With PBE+D3(BJ), we obtain for InGaAl2P4 (Cm) (remark: doubtful: it includes the strain energy of another functional's geometry) a formation energy of -0.4 eV per atom. With PBEsol, we obtain for SiC (carborundum) (No. 194) (remark: doubtful: it includes the strain energy of another functional's geometry) a formation energy of 0.4 eV per atom. Measurements on SiC (cubic, beta, F-43m) find a formation enthalpy of -65.3 kJ/mol (298.15 K).